{"formula": "C1 Ge2 Si1", "sg": "P3m1, trigonal", "xc": "DFT (PBE)", "cell parameter a [Å]": 3.588, "c-axis length [Å]": 6.072, "mass density [g/cm3]": 4.547, "avg. NN distance rNN [Å]": 2.128, "minimum first-shell coordination distance d_min of Si [Å]": 2.306, "maximum first-shell bond length around silicon [Å]": 2.430}
{"formula": "Fe1 Na1 O6 Y2", "sg": "R-3, rhombohedral", "xc": "DFT (r2SCAN)", "remark": "doubtful", "mh* (harmonic average over directions) [m_e]": 0.972}
{"formula": "FeB-type YPt", "xc": "DFT (PBEsol)", "N(E) within ~0.2 eV of EF [states/eV per atom]": 0.577}
{"formula": "Cd1 Hg1 S2", "sg": "P6₃mc, hexagonal", "xc": "Stillinger-Weber (force field)", "volume [Å^3/atom]": 25.0}
{"formula": "Co1 Ru5", "sg": "P-3m1, trigonal", "case": "+1.5% biaxial strain parallel to (0001)", "xc": "DFT (PBE)", "magnetic moment [μB/atom]": 0.19}
{"formula": "Bi1 Li2 Nb1 O6", "sg": "R3, rhombohedral", "xc": "TPSS", "remark": "doubtful: it includes the strain energy of another functional's geometry", "E_form [eV/atom]": -1.80}
{"formula": "Ru2FePb", "sg": "Fm-3m", "xc": "SevenNet-l3i5 (machine-learned potential)", "volume [Å^3/atom]": 15.5}
{"formula": "Cd2 S1 Se1", "sg": "I2₁2₁2₁, orthorhombic", "case": "+1% biaxial strain parallel to (001)", "xc": "DFT (r2SCAN)", "mh* (harmonic average over directions) [m_e]": 0.293, "strain energy per atom [meV atom⁻¹]": 0.617, "average in-plane stress (tensile positive) [GPa]": 0.422}
{"formula": "S4 Se2 W3", "case": "sheet", "xc": "GFN1-xTB (tight binding)", "calculated minimum direct band gap [eV]": 2.131}
{"formula": "S1 Se1 Te2 Zn4", "sg": "Cm, monoclinic", "xc": "DFT (PBEsol)", "cell parameter a [Å]": 13.58, "cell length b [Å]": 4.096, "c-axis length [Å]": 7.095, "mass density [g/cm3]": 5.365, "avg. NN distance rNN [Å]": 2.429, "lattice parameter β (conventional cell) [degrees]": 100.1}
{"formula": "Ag1 Mo1", "sg": "Cmmm, orthorhombic", "xc": "DFT (PBE)", "N(E) within ~0.2 eV of EF [states/eV per atom]": 0.662, "average vF [10⁵ m/s]": 5.846}
{"formula": "TiSiC2", "sg": "P3m1", "case": "+0.5% uniaxial strain along [0001]", "xc": "DFT (PBEsol)", "average strain perpendicular to the loading direction [%]": -0.142}
{"formula": "Mg1 O2 Zn1", "sg": "R-3m, rhombohedral", "case": "R-3m chemical order, 50% hetero-pairs", "xc": "DFT (PBE)", "cell parameter a [Å]": 3.042, "c-axis length [Å]": 29.62, "mass density [g/cm3]": 5.108, "avg. NN distance rNN [Å]": 2.134}
{"formula": "C1 O4 Si1", "sg": "P2₁, monoclinic", "xc": "DFT (PBE)", "mh* (harmonic average over directions) [m_e]": 2.671}
{"formula": "Al2 B2 N3 P1", "sg": "P3m1, trigonal", "xc": "PBE+D3(BJ)", "E_form [eV/atom]": -0.36}
{"formula": "Co3 Fe4", "sg": "R-3m, rhombohedral", "xc": "MACE-MPA-0 (machine-learned potential)", "E_form [eV/atom]": 0.08}
{"formula": "N2 W1 Zr1", "sg": "P-6m2, hexagonal", "case": "P = 7.5 GPa", "xc": "DFT (r2SCAN)", "N(E) within ~0.2 eV of EF [states/eV per atom]": 0.155}
{"formula": "YAl3O6", "sg": "Pm", "xc": "MACE-MPA-0 (machine-learned potential)", "bulk elastic modulus [GPa]": 119}
{"formula": "FeMn7C2", "sg": "P4/mmm", "xc": "DFT (r2SCAN)", "remark": "doubtful: it includes the strain energy of another functional's geometry", "E_form [eV/atom]": 0.34}
{"formula": "N2 Nb1 Ti1", "sg": "I4₁/amd, tetragonal", "xc": "DFT (r2SCAN)", "N(E) within ~0.2 eV of EF [states/eV per atom]": 0.452, "relative energy vs. the P2/m polymorph [meV atom⁻¹]": 6.83}
{"formula": "Al2 Ga3 N6 Y1", "sg": "P3m1, trigonal", "xc": "PET-MAD-S 1.6 (machine-learned potential)", "remark": "without LO-TO splitting", "maximum zone-center phonon frequency (no LO-TO splitting) [1/cm]": 840}
{"formula": "Al2 As1 P1", "sg": "R3m, rhombohedral", "case": "+0.75% biaxial strain parallel to (11-20)", "xc": "SevenNet-0+D3(BJ) (machine-learned potential)", "volume [Å^3/atom]": 21.7}
{"formula": "Ge4 Si5 Sn1", "sg": "R3m, rhombohedral", "case": "-1.6% biaxial strain parallel to (0001)", "xc": "GFN1-xTB (tight binding)", "N(E) within ~0.2 eV of EF [states/eV per atom]": 0.104, "strain energy per atom [meV atom⁻¹]": 5.617, "average in-plane stress (tensile positive) [GPa]": -2.305}
{"formula": "Hf1 S4 Sn1", "sg": "P3m1, trigonal", "xc": "GLLB-SC", "effective mass of electrons [m_e]": 0.58}